Calculated properties

## third transition state in the aqueous cleavage of the Ti-N bond of Ti(OH)3-NHTi(OH)3 (a cluster model of the oxidised surface of a nitride of Ti) by HO2⁻ (keeping its O-O bond), 3 further explicit waters, etchant at 1 mol/L, a path on which the metal first binds the new group; at this point: H transfer
B3LYP-D4/C-PCM results
distance between the central Ti and the leaving N: 2.171 Å
magnitude of the imaginary vibrational frequency: 683 cm^-1

## the first transition state in the aqueous cleavage of the Ti-N bond of TiF3-NHTi(OH)3 (a cluster model of the oxidised surface of a nitride of Ti) by HO2⁻ (keeping its O-O bond), 3 further explicit waters, etchant at 1 mol/L, a path on which the metal first binds the new group; at this point: Ti-O forms
B3LYP-D4/C-PCM results
distance between the central Ti and the leaving N: 2.112 Å
magnitude of the imaginary vibrational frequency: 93 cm^-1
forming Ti–O bond distance: 3.083 Å
angle θ between the incipient bond and the bond to the leaving group (LG): 94 degrees